Calculated properties

r2SCAN run on diopside (calcium magnesium metasilicate) (C2/c) finished: mass density = 3.28 g/cm³, decomposition energy ΔE_d (compound minus competing phases) = -16 meV per atom, crystal binding energy relative to isolated atoms = 6.20 eV/atom [measured: density = 3.277 g/cm³ (diopside, 298 K, X-ray diffraction)]
r2SCAN run on Sc2Ti3Si4 (Pnma) finished: mass density = 3.88 g/cm³, decomposition energy ΔE_d (compound minus competing phases) = 8 meV per atom, crystal binding energy relative to isolated atoms = 5.39 eV/atom, Fermi-level density of states = 0.75 per eV per atom
r2SCAN run on Cu₂HgSiSeS₃ (Cm) finished: mass density = 5.51 g/cm³, decomposition energy ΔE_d (compound minus competing phases) = 30 meV per atom, crystal binding energy relative to isolated atoms = 3.49 eV/atom
r2SCAN+rVV10 run on NaAcS₂ (I4₁/amd) finished: mass density = 4.79 g/cm³, decomposition energy ΔE_d (compound minus competing phases) = -12 meV per atom, crystal binding energy relative to isolated atoms = 4.89 eV/atom
rev-vdW-DF2 run on Li₃YBi₂ (P3̄m1) finished: mass density = 6.53 g/cm³, decomposition energy ΔE_d (compound minus competing phases) = -17 meV per atom, Fermi-level density of states = 0.06 per eV per atom
r2SCAN+rVV10 run on thiospinel CuTi₂S₄ (Fd3̄m) finished: mass density = 3.88 g/cm³, decomposition energy ΔE_d (compound minus competing phases) = -25 meV per atom, crystal binding energy relative to isolated atoms = 5.13 eV/atom, Fermi-level density of states = 0.46 per eV per atom
r2SCAN run on Fe₂Co₃Al (P3̄m1) finished: mass density = 7.66 g/cm³, decomposition energy ΔE_d (compound minus competing phases) = -1 meV per atom, crystal binding energy relative to isolated atoms = 4.86 eV/atom, Fermi-level density of states = 0.15 per eV per atom
r2SCAN run on beryl (Be₃Al₂Si₆O₁₈) finished: mass density = 2.63 g/cm³, decomposition energy ΔE_d (compound minus competing phases) = -5 meV per atom, crystal binding energy relative to isolated atoms = 6.44 eV/atom [measured: density = 2.7 g/cm³ (beryl)]
r2SCAN+rVV10 run on Sc3InS6 (R3) finished: mass density = 3.45 g/cm³, decomposition energy ΔE_d (compound minus competing phases) = 41 meV per atom, crystal binding energy relative to isolated atoms = 5.19 eV/atom
r2SCAN run on Ta₂Be (I4/mcm) finished: mass density = 13.95 g/cm³, decomposition energy ΔE_d (compound minus competing phases) = -17 meV per atom, crystal binding energy relative to isolated atoms = 6.72 eV/atom, Fermi-level density of states = 0.58 per eV per atom
r2SCAN run on Na₂AuBi₂ (C2/m) finished: mass density = 7.75 g/cm³, decomposition energy ΔE_d (compound minus competing phases) = 30 meV per atom, crystal binding energy relative to isolated atoms = 2.35 eV/atom, Fermi-level density of states = 0.33 per eV per atom
r2SCAN run on V₃Mn₄Al (Pmmm), spin polarisation off finished: mass density = 7.09 g/cm³, crystal binding energy relative to isolated atoms = 3.92 eV/atom, Fermi-level density of states = 0.986 per eV per atom
r2SCAN run on Tm₅AsS₄ (Immm) finished: mass density = 8.49 g/cm³, decomposition energy ΔE_d (compound minus competing phases) = 3 meV per atom, Fermi-level density of states = 0.38 per eV per atom
r2SCAN run on cesium hydrogen selenate (P2₁/c) finished: mass density = 3.72 g/cm³, decomposition energy ΔE_d (compound minus competing phases) = -14 meV per atom, crystal binding energy relative to isolated atoms = 3.62 eV/atom
r2SCAN run on NiTi₂O₅ (Cmcm) finished: mass density = 4.34 g/cm³, decomposition energy ΔE_d (compound minus competing phases) = 34 meV per atom, crystal binding energy relative to isolated atoms = 6.29 eV/atom
r2SCAN run on MgFeIr (P4mm) finished: mass density = 10.55 g/cm³, decomposition energy ΔE_d (compound minus competing phases) = 117 meV per atom, crystal binding energy relative to isolated atoms = 4.67 eV/atom, Fermi-level density of states = 0.31 per eV per atom
r2SCAN run on CsN2 (Immm) finished: mass density = 3.45 g/cm³, decomposition energy ΔE_d (compound minus competing phases) = -47 meV per atom, crystal binding energy relative to isolated atoms = 3.65 eV/atom, Fermi-level density of states = 0.45 per eV per atom
r2SCAN run on VAl (Cmmm) finished: mass density = 4.45 g/cm³, crystal binding energy relative to isolated atoms = 4.44 eV/atom, Fermi-level density of states = 0.37 per eV per atom
r2SCAN run on stannite-type copper zinc germanium selenide finished: mass density = 5.54 g/cm³, decomposition energy ΔE_d (compound minus competing phases) = 8 meV per atom, crystal binding energy relative to isolated atoms = 3.34 eV/atom [measured: density = 5.52 g/cm³ (stannite, X-ray)]
r2SCAN+rVV10 run on CsSmMnSe₃ (Cmcm) finished: mass density = 5.13 g/cm³, decomposition energy ΔE_d (compound minus competing phases) = -2 meV per atom
r2SCAN+U run on BaV₁₀O₁₅ (Cmce) finished: mass density = 5.24 g/cm³, decomposition energy ΔE_d (compound minus competing phases) = -24 meV per atom
r2SCAN run on V₃C₂ (Immm) finished: mass density = 5.65 g/cm³, decomposition energy ΔE_d (compound minus competing phases) = 29 meV per atom, crystal binding energy relative to isolated atoms = 6.44 eV/atom, Fermi-level density of states = 0.35 per eV per atom
r2SCAN run on ordered BeTe₀.₇₅Se₀.₂₅ (P4̄m2) finished: mass density = 4.87 g/cm³, decomposition energy ΔE_d (compound minus competing phases) = 28 meV per atom, crystal binding energy relative to isolated atoms = 3.62 eV/atom
r2SCAN run on BaHg₈ (C2/m) finished: mass density = 11.33 g/cm³, decomposition energy ΔE_d (compound minus competing phases) = 61 meV per atom, crystal binding energy relative to isolated atoms = 0.84 eV/atom, Fermi-level density of states = 0.36 per eV per atom